Calculated properties

cubic BaMoO₃ by PBEsol → K0 198 GPa
O1 Se1 Sr1 Zn1 in P6₃mc by r²SCAN+rVV10 → K0 66 GPa
Mn3Co4Sn in I4/mmm, (100) surface by r2SCAN → WF 4.41 eV
Be1 Cd1 Ge2 P4 in I4̄, temperature: 300, mass of: Cd, mass: 72.6 by Boltzmann equation in r²SCAN+rVV10, with Cd's mass set to 72.6 → share of κ_lat due to interband phonon tunnelling at 300 K (r2SCAN, Boltzmann equation, mass substitution on one element) 0.23 %, 4-phonon to total scattering rate ratio τ_4ph⁻¹/τ_tot⁻¹ for heat-carrying modes with one element's mass rescaled (phonon BTE, r2SCAN, 300 K) 7.2 %, phonon MFP at 50% κL accumulation at 300 K from the r2SCAN BTE with the atomic mass of one element modified 428.0 nm, r2SCAN phonon thermal conductivity in the a direction at 300 K from Boltzmann transport theory with one element's mass artificially altered 28.70 W/m-K, phonon thermal conductivity along the b axis at T = 300 K from r²SCAN Boltzmann transport calculations with the mass of one atomic species modified 28.70 W/m-K, lattice thermal conductivity along the c axis at 300 K (BTE, r2SCAN, one element's mass modified) 25.53 W/m-K
K3Cu3Nb2Se8 in C2/c by r²SCAN+rVV10 → formation enthalpy -0.96 eV per atom
Al6 Mg1 O10 in Cm by r2SCAN → formation enthalpy -3.25 eV per atom
In3 Mg5 in Cmmm, (221) surface plane by r²SCAN+rVV10 → surface energy 0.66 J m-2
O4 Se3 Sm4 in Amm2 by r²SCAN+rVV10 → modulus of rigidity 34 GPa, modulus of elasticity in tension 90 GPa
LaS2 in Pnma by an optimally tuned hybrid (PBE-based, with a spin-orbit correction) → calculated Eg^dir − Eg (optimally tuned hybrid) 0.60 eV
F6 Mo1 Na1 Tl2 in Fm3̄m by HSE06 with independent particles, at long wavelengths → Δn(ω→0) (IPA on HSE06 bands) 0.000, n(0) (HSE06, IPA) 1.73
Ba3 In2 N4 in Pnna by r2SCAN → κL along a at 300 K (BTE, r2SCAN) 1.00 W/m-K, lattice thermal conductivity along the b axis at 300 K (BTE, r2SCAN) 1.44 W/m-K, lattice thermal conductivity along the c axis at 300 K (BTE, r2SCAN) 0.91 W/m-K, Λ at κ_cum/κL = 0.5 (r2SCAN phonon BTE, 300 K) 3.5 nm, direction-averaged phonon thermal conductivity of the isotopically pure crystal at 300 K from the Boltzmann transport equation with r2SCAN 1.13 W/m-K, 4-phonon to total scattering rate ratio for heat-carrying modes (phonon BTE, r2SCAN, 300 K) 11.4 %
S2 Sc2 Se1 in Fddd by r2SCAN → volume 22.4 Å^3/atom
zincblende GeSi in F4̄3m, (211) surface plane by r2SCAN → surface energy 1.40 J m-2
Fe2 Sc6 Tl1 in Immm, (110) surface plane by r2SCAN → surface energy 1.26 J m-2
Co2 Ga4 Mn1 in P4/mmm, j: 1.1, double counting: fixed, bands: r2scan, kelvin: 600 by r²SCAN+DMFT at 600 K with J = 1.1 eV and a fixed double counting → change in resistivity ρ on lowering the assumed scattering rate from Γ to Γ/10 16 %, paramagnetic-state power factor at 600 K from dynamical mean-field theory 0.9 μW/(cm K²), paramagnetic-state electron thermal conductivity at 600 K from dynamical mean-field theory 13.0 W/m-K
In3 Se2 in R3̄m by G0W0 from r²SCAN → band narrowing at EF from r2SCAN to G0W0 -3 %, occupied bandwidth from G₀W₀ on top of r²SCAN 4.93 eV, quasiparticle renormalization factor Z at EF from G₀W₀ on top of r²SCAN 0.696